RPBE gives the asymmetric 61.9° grain boundary (1 -5 5)/(-7 -1 1) (Σ17) in A15 Mo3Al (remark: not checked against measurements; may depend on the cell's size) a grain boundary energy of 1.86 J/m².
rev-vdW-DF2 predicts that breakdown of Al(CH3)Cl already adsorbed on Al/Ni-terminated NiAl(110) into AlCl* and CH3* (remark: this method puts whole depositions too far uphill) has a reaction energy (each species adsorbed separately) of 0.58 eV.
rev-vdW-DF2//r2SCAN+rVV10 predicts that the etch reaction NiCl2(s) + 2 Htfac(g) → Ni(tfac)2(g) + 2 HCl(g) (tfac = trifluoroacetylacetonate) of bulk NiCl2 (R-3m) (remark: only r2SCAN+rVV10 has a lab check's verdict; another spin state is close in energy) has an overall reaction energy per atom removed of 1.11 eV.
r2SCAN+rVV10 predicts that P42/nmc tetragonal ZrO2, La on 6.25% of cation sites, compensating O vacancies on 1.56% of O sites (clamped to the polar phase's (111) plane at -1% biaxial strain, in its own lowest orientation, one quasi-random Zr30La2O63 cell) (remark: not checked against measurements) has a shortest edge of the pseudocubic cell of 5.114 Å, a middle edge of the pseudocubic cell of 5.118 Å and a longest edge of the pseudocubic cell of 5.229 Å.
transition-state theory on HSE06-D3(BJ)//r2SCAN+rVV10 gives butanethiol adsorbed on Si0.5Ge0.5(100)-(2×1), with one H on each dimer atom (1.22 nm² cell, gas at 10 Pa) (remark: not checked against measurements; one random arrangement of the alloy) a log10 of the equilibrium fractional coverage by the intact molecule, ignoring reactions (250 °C) of -8.5.
CCSD(T)//ωB97X-D3(BJ) predicts that the dissociative attachment of a free electron to CHF2CF2 (gas phase, products C2HF3⁻ and F) (parent molecule: 1,1,2,2-tetrafluoroethyl radical) (remark: not checked against measurements) has a thermochemical threshold energy at 0 K of 3.16 eV.
ωB97X-D3(BJ) gives gaseous GaH(NH3)⁻ (doublet, in loosely held pieces, anion of: amminehydridogallium) (remark: the ion is at best metastable) a zero-point energy of 1.094 eV, a lowest harmonic wavenumber of 97 cm-1 and a highest harmonic wavenumber of 3598 cm-1.
r2SCAN on r2SCAN+rVV10 geometries predicts that one Ne atom in amorphous AlN (at one cell's lowest site, centred 2.47 Å from the nearest atom of the undisturbed glass, closest contact Ne to Al 2.52 Å) (remark: not checked against measurements; a learned potential made the glass) has a solution energy (from the free gas, negative if bound) of 0.53 eV.
harmonic transition-state theory on rev-vdW-DF2 gives the reaction SiHI* → SiI* + H* on Co/Si-terminated CoSi(100) (remark: this method missed its lab check on barriers; a bond is so stretched that an adsorbate may be little more than its pieces) a log10 of the forward rate constant in s⁻¹ (200 °C) of 12.0, a log10 of the forward rate constant in s⁻¹ (300 °C) of 12.2 and a log10 of the forward rate constant in s⁻¹ (400 °C) of 12.3.
DFT (r2SCAN) gives a Ga atom (bonded to 4 O at 1.80 to 1.86 Å) in a-InGaZnO4 at a low density of 5.53 g/cm³ (defect-free, quenched sample 1) (remark: such values missed their lab check; a learned potential made the glass) a quadrupole coupling C_Q of ⁷¹Ga of -16.9 MHz and a field-gradient asymmetry η of 0.82.
r2SCAN+rVV10 predicts that HfCl4 adsorbed on a full inhibitor layer of aniline (bound by aniline + OH* → C6H6N* + H2O; 3.9 per nm²) on amorphous Ta2O5 with 4.7×10¹⁴ OH/cm² (1.27 nm² cell) (remark: one patch of a glass that a learned potential made; the slab has a lower form) has a shortest distance from the molecule's Hf to an inhibitor's C of 2.81 Å, a height of the precursor's Hf above the undisturbed layer's top heavy atom of -0.2 Å and a net Bader charge of the adsorbed molecule of -0.07 e.
ωB97X-D3(BJ) gives gaseous AlF(NH2)2⁺ (doublet, cation of: diamidofluoroaluminium) a Hirshfeld charge on the Al atom of 0.86 e, a Hirshfeld charge on the F atom of -0.26 e, a least positive Hirshfeld charge on one amido ligand of -0.04 e, a most positive Hirshfeld charge on one amido ligand of 0.43 e, a Hirshfeld spin population on the Al atom of 0.03 and a Hirshfeld spin population on the F atom of 0.00.
DFT (PBEsol) gives the band of the antisymmetric Si-C stretch of CH3 bonded to Si (mixed with the rock of CH3 bonded to Si; symmetric Si-N stretch of NH bonded to two Si; the higher in wavenumber of 2 such; one mode per cell) at the reacting site after the step N-H* + SiMe3(NMe2) → N-SiMe3* + HNMe2 on NH2-terminated α-cristobalite SiO2(101) (4.9 NH2/nm²) (1.6 nm² cell) (remark: one of several forms of this termination; the product may have lower forms) a mean length of the stretching bonds of 1.875 Å.
rev-vdW-DF2 predicts that the reaction TaCl* → Ta* + Cl* on N-terminated ε-TaN(10-11) (remark: this method puts whole depositions too far uphill) has a reaction energy (each species adsorbed separately) of 0.49 eV.
DFT (PBEsol) gives monoclinic P21/c HfO2 with 6.25% cation-site Gd doping and 1.56% of O sites vacant for charge compensation (clamped to the polar phase's (111) plane at +3% biaxial strain, in its own lowest orientation, one quasi-random Hf30Gd2O63 cell) (remark: not checked against measurements) a shortest edge of the pseudocubic cell of 4.990 Å, a middle edge of the pseudocubic cell of 5.153 Å and a longest edge of the pseudocubic cell of 5.330 Å.
transition-state theory on rev-vdW-DF2//r2SCAN+rVV10 gives the reaction O-H* + HfCl4 → O-HfCl3* + HCl on TiN(111) covered by a complete O layer continuing the N sublattice, with H on one third of the O atoms (0.93 nm² cell, gas at 10 Pa) (remark: this method missed its lab check on sticking probabilities; a higher saddle may lie on the way; other bonds change too) a log10 of the reverse rate constant in s⁻¹ (250 °C) of 6.4 and a log10 of the reaction probability per collision (250 °C) of 0.0.
harmonic transition-state theory on optB88-vdW//rev-vdW-DF2 gives MoO2Br_ads → MoO2_ads + Br_ads on silicon-terminated Mo3Si(110) (remark: the same calculation in rev-vdW-DF2 missed its lab check on barriers) a log10 of the forward rate constant in s⁻¹ (200 °C) of 5.1, a log10 of the forward rate constant in s⁻¹ (300 °C) of 6.5, a log10 of the forward rate constant in s⁻¹ (400 °C) of 7.5 and a log10 of the backward rate constant in s⁻¹ (300 °C, per site at unit coverages) of 5.3.
ωB97X-D3(BJ) predicts that gaseous SiClBr3 (name: tribromochlorosilane) has a Hirshfeld charge on the Si atom of 0.28 e, a Hirshfeld charge on the Cl atom of -0.09 e and a Hirshfeld charge on each Br atom of -0.06 e.
ωB97X-D3(BJ) predicts that gaseous AgCl(CO) (name: carbonylchlorosilver) has a Hirshfeld charge on the Ag atom of 0.34 e, a Hirshfeld charge on the Cl atom of -0.43 e and a Hirshfeld charge on the carbonyl ligand of 0.09 e.
r2SCAN ΔSCF on r2SCAN+rVV10 geometries gives an N atom (in C6H19HfN4; bonded to 2 C and Hf; one of 2 alike) of the adsorbed product of the step N-Hf(NEtMe)3* + N2H4 → N-Hf(NEtMe)2(NHNH2)* + HNEtMe (earlier: Hf(NEtMe)4 binds at N-H and loses NEtMe as HNEtMe) on β-Si3N4(0001) (6.0 NH2/nm², 6.0 NH/nm²) (coverage 0.67 per nm²) (remark: its lab check passed, but had no case like this; the product may have lower forms) a core-level N 1s binding energy (from the vacuum level of the adsorbate-free surface, calibrated to one measured line) of 401.20 eV, a core-level N 1s binding-energy shift (relative to the substrate's own line) of 0.78 eV, an initial-state part of the N 1s shift (relative to the substrate's own line) of 0.48 eV and a final-state (screening) part of the N 1s shift (relative to the substrate's own line) of 0.30 eV.
DFT (LDA) predicts that (Y, Sc)-codoped Hf0.5Zr0.5O2 in the antipolar Pbca structure (3.12% and 3.12% cation substitution, respectively, with compensating vacancies at 1.56% of O sites) (stress-free, one quasi-random Hf15Zr15YScO63 cell) (remark: not checked against measurements) has a shortest edge of the pseudocubic cell of 4.979 Å, a middle edge of the pseudocubic cell of 5.036 Å and a longest edge of the pseudocubic cell of 5.195 Å.
hybrid DFT (HSE06) predicts that a titanium interstitial in wurtzite gallium nitride (P6_3mc) (charge +2, spin 1, about C3v symmetry, nucleus: N with 4 Ga at 1.98 to 2.02 Å and 1 Ti at 2.34 Å, 2.34 Å from the atom with the most spin, mean of 3 alike) has a net p spin on the atom (in its PAW sphere) of 0.019 electrons.
r2SCAN-D4//ωB97X-D3(BJ) gives the gas-phase ion-pair formation e⁻ + GaH3(NCMe) → GaH2(NCMe)⁺ + H⁻ + e⁻ (NCMe: acetonitrile) (remark: not checked against measurements) a thermochemical threshold energy at 0 K of 8.13 eV.
r2SCAN+rVV10 with HSE06 band edges gives iron replacing aluminum in cubic aluminum antimonide (remark: this method missed its lab check on levels) a zero phonon line (electron capture at charge 0) of 0.98 eV, a relaxation energy (electron capture at charge 0) of 0.10 eV and an emission width at 300 K (electron capture at charge 0) of 0.17 eV.
r2SCAN-D4//ωB97X-D3(BJ) predicts that the gas-phase dissociative electron attachment e⁻ + MePO3H2 → CH2P(O)(OH)2⁻ + H (parent molecule: methylphosphonic acid) (remark: not checked against measurements) has a thermochemical threshold energy at 0 K of 2.54 eV.
r2SCAN-D4//ωB97X-D3(BJ) gives the gas-phase dissociative electron attachment e⁻ + Li(Me-amd) → Li⁻ + Me-amd (Me-amd: N,N'-dimethylacetamidinato) (remark: not checked against measurements) a thermochemical threshold energy at 0 K of 3.09 eV.
CCSD(T)//ωB97X-D3(BJ) predicts that neutral loss of SH on electron ionization of gaseous SeCl(SH) (products: SeCl⁺ + SH + 2 e⁻) (remark: not checked against measurements) has a thermochemical threshold energy at 0 K of 11.68 eV.
binary-encounter-Bethe (BEB) theory on Hartree-Fock orbitals with an ωB97M-V threshold gives gaseous Re(O)H (name: hydridooxorhenium) (remark: not checked against measurements; Hartree-Fock's electronic state may differ from DFT's; a ground state's spin is unsure) a peak total electron-impact ionization cross section of 6.85 Å² and an electron energy at the peak of the ionization cross section of 76 eV.
ωB97M-V//ωB97X-D3(BJ) predicts that the gas-phase dissociation ZrCl3(NC4H8)⁺ → ZrCl3 + NC4H8⁺ (rearranged) (ligand: pyrrolidino) (remark: not checked against measurements) has a dissociation energy at 0 K of 0.74 eV.
hybrid DFT (HSE06) gives an N vacancy in a sandwich of amorphous ZrO2 between TiN(001) electrodes (in the electrode's outer plane at interface 1, at a site bonded to 5 Ti, 8.6×10¹³ per cm²) (remark: one site in one model; the oxide holds a little charge at the Fermi level; only its sign was checked against measurements) a shift of the electron barrier (positive if the effective work function rises) of -0.06 eV.
transition-state theory on r2SCAN+rVV10 predicts that Mo(CO)6 adsorbed on a full inhibitor layer of aniline (bound by aniline → C6H6N* + ½ H2; 2.6 per nm²), less one molecule per cell, on bare Mo(110) (1.54 nm² cell) (remark: not checked against measurements; with estimated vibrations) has a log10 of the rate constant of molecular desorption in s⁻¹ (150 °C) of 11.6.
DFT (PBEsol) gives wurtzite AlN alloyed with Be and Zr at 12.5% and 12.5% of the cation sites, respectively (stress-free, one quasi-random Al36Be6Zr6N48 cell, single domain) (remark: the same calculation in r2SCAN+rVV10 missed its lab check; linear only in small strains) a piezoelectric constant d31 of -5.6 pm/V and a piezoelectric constant d15 of -2.6 pm/V.